Ni7GaAs2 [I4/mmm] was studied in DFT (r2SCAN), where its Bader partial charge averaged over Ni sites equals 0.01 e, its Bader partial charge averaged over Ga sites equals 0.44 e and its Bader partial charge averaged over As sites equals -0.24 e.